First-principles data

strained In4As3P with ε = +0.5% by HSE with spin-orbit coupling, exact exchange interpolated by composition → height of the lowest X or L valley 1.08 eV